DFT results

A (100) slab of tetragonal NbW2B [P4_2/n, #86] was studied in r2SCAN, where its surface energy equals 3.34 J/m2.

Within rev-vdW-DF2, orthorhombic HoSeCl [Pmmn, #59] (remark: 4f levels left out) is found to have a calculated band gap of 2.18 eV.

hexagonal CuHg3 [P6_3/mcm, #193] was studied in r2SCAN+D3, where its formation energy equals 0.11 eV/atom.

Within r2SCAN+rVV10, a (010) slab of orthorhombic Si5C5H2 [Cmc2_1, #36] is found to have an ionization potential of 5.28 eV.

tetragonal AgAlGeS4 [I-4, #82] was studied in HSE06, where its calculated least direct gap equals 3.63 eV, its calculated band gap with spin-orbit coupling equals 3.37 eV, its density equals 3.46 g/cm³ and its energy above competing phases equals 15 meV/atom.

A (210) slab of cubic Ir2Si [Fm-3m, #225] was studied in r2SCAN, where its work function equals 5.36 eV.

Within r2SCAN, cubic MoBe31C16 [I-43m, #217] is found to have a volume of 7.1 Å³/atom.

orthorhombic CsNd12Co12Si12 [Cmmm, #65] was studied in r2SCAN+rVV10, where its mean surface energy of the equilibrium shape equals 0.44 J/m², its share of the equilibrium shape on its main form of face equals 79 %, its flatness of the equilibrium shape equals 6.92, its elongation of the equilibrium shape equals 1.03, its sphericity of the equilibrium shape equals 0.53 and its formation energy of a 5 nm particle equals -0.463 eV per atom.

Within HSE06, trigonal Mg2Sc2Sn2O9 [P-3c1, #165] is found to have a magnetic moment of 0.00 μB/atom.

Within r2SCAN, a (1-11) slab of triclinic TlSr16Bi8Sc6RhO48 [P-1, #2] is found to have a surface energy of 1.23 J/m2.

tetragonal AgMg2GaSe4 [I-42m, #121] was studied in r2SCAN+rVV10, where its shear modulus equals 17 GPa and its Young's modulus equals 46 GPa.

ThAuIn [F-43m] was studied in r2SCANh, where its calculated band gap equals 0.56 eV.